Simulation summary

| Compound | Symmetry | Case | Theory | Remark | Result |
|---|---|---|---|---|---|
| ordered Hf0.5Zr0.5O2 | Pc, monoclinic | - | DFT (PBE) | - | V/N 11.5 A^3/atom |
| ordered In0.5Al0.5P0.5Sb0.5 (11-20) surface | P3m1, trigonal | 8.5 Å thick | PET-OMat-S (machine-learned potential) | - | surface energy 0.23 J/m^2 |
| MgLaHg2 | Fm-3m | - | DFT (PBE) | - | formation enthalpy -0.50 eV/atom |
| Cr2MoN2Nb (110) surface | P4mm, tetragonal | 4.2 Å thick | DFT (PBEsol) | doubtful | work function Φ 4.11 eV |